Within r²SCAN+rVV10, single Ga atom on free-standing monolayer 1H-WSe2 with one Se of the top layer substituted by O (where the adatom comes to rest after approaching the upper face) (remark: this method missed its lab check) is found to have a height above the sheet's mid-plane of 3.01 Å.

isolated Cd atom on defective free-standing ML 1H-MoTe2 (one V_Te, upper Te sublayer) (adsorption site on approach from below) was studied in r²SCAN+rVV10 (remark: this method missed its lab check), where its height above the sheet's mid-plane equals -4.82 Å.

Cs/1T-HfS2 monolayer with one upper-face S monovacancy (one Cs atom, no substrate) (activated state for permeation through the membrane) was studied in r²SCAN+rVV10, where its height above the sheet's mid-plane equals -0.77 Å, its Bader charge of Cs equals 0.73 e, its shortest Cs-S distance equals 2.99 Å, its shortest Cs-Hf distance equals 3.57 Å and its deformation energy of the sheet equals 5.02 eV.

Within r²SCAN+rVV10, Ar/1H-WSe2 (one Ar atom, free-standing monolayer, one top-side V_Se) (in its physisorption potential well on the upper side) is found to have a height above the sheet's mid-plane of 3.34 Å, a lateral distance from the defect's centre of 2.07 Å, a Bader charge of Ar of -0.01 e, a shortest distance from the guest Ar to the sheet's Se of 3.85 Å, a largest displacement of an atom of the sheet of 3.70 Å and a net spin moment of 0.00 μB.

Within r²SCAN+rVV10, one Ca atom on a free-standing InSe monolayer missing one Se atom from its upper face (activated state for permeation through the membrane) is found to have a height above the sheet's mid-plane of 1.16 Å, a Bader charge of Ca of 1.38 e, a Hirshfeld moment of Ca of 0.00 μB, a net spin moment of 0.0 μB, a shortest Ca-Se distance of 2.78 Å and a shortest Ca-In distance of 2.96 Å.

Within r²SCAN+rVV10, one Sc atom on a free-standing InSe monolayer missing one Se atom from its upper face (adsorption site on approach from below) (remark: this method missed its lab check) is found to have a height above the sheet's mid-plane of -3.60 Å.

isolated Ca atom on defective free-standing ML 1H-NbS2 (one V_S, upper S sublayer) (adsorption site on approach from below) was studied in rev-vdW-DF2 (remark: the same calculation in r2SCAN+rVV10 missed its lab check), where its height above the sheet's mid-plane equals -3.05 Å.

one Cs atom on a free-standing InSe monolayer missing one Se atom from its upper face (activated state for permeation through the membrane) was studied in r²SCAN+rVV10, where its height above the sheet's mid-plane equals -2.90 Å, its Bader charge of Cs equals 0.76 e, its Hirshfeld moment of Cs equals 0.04 μB, its net spin moment equals 1 μB, its shortest Cs-Se distance equals 3.16 Å and its deformation energy of the sheet equals 4.39 eV.

Within r²SCAN+rVV10, single Zr atom on free-standing monolayer 1H-WS2 with one S of the top layer substituted by O (where the adatom comes to rest after approaching the upper face) (remark: this method missed its lab check) is found to have a height above the sheet's mid-plane of 2.36 Å.

Within r²SCAN+rVV10, one Zr atom on free-standing monolayer h-BN with a Stone-Wales defect (at its deepest site) (remark: the atom heals the defect) is found to have a height above the sheet's mid-plane of -2.16 Å, a Bader charge of Zr of 0.41 e, a Hirshfeld moment of Zr of 3.11 μB, a net spin moment of 4 μB, a shortest Zr-N distance of 2.58 Å and a shortest Zr-B distance of 2.60 Å.